monoclinic Cu2CdSiSeTe3 in Cm was studied in SevenNet-l3i5 (machine-learned potential), where its lowest zone-centre optic mode frequency (negative when imaginary) equals 44.49 cm-1.
monoclinic Ag2HgSiOTe3 in Cm was studied in HSE06 hybrid DFT, where its computed direct band gap equals 1.333 eV.
Within PET-OMAD-S (machine-learned potential), rhombohedral Ca-Sr compound CaSr4 in R-3m is found to have a K_0 of 13 GPa.
Within rVV10, monoclinic ScSbSe3 in P21/m (under uniaxial strain of -1% in the [100] direction) is found to have an average volume per atom of 27.0 Å³ per atom.
Sr3PtO4 in I4/mmm was studied in DFT (PBEsol) (remark: doubtful), where its orientationally averaged effective hole mass (harmonic average) equals 2.031 m_0.
Within BEEF-vdW, ScSe2 in C2/m is found to have an average volume per atom of 22.2 Å³ per atom.
Within r2SCAN meta-GGA, tetragonal Pb4MgS3Se2 in I4mm is found to have an average volume per atom of 26.4 Å³ per atom.
Sn2GeS3Se3 in P3m1 was studied in DD-r2SCANH, where its computed direct band gap equals 1.502 eV.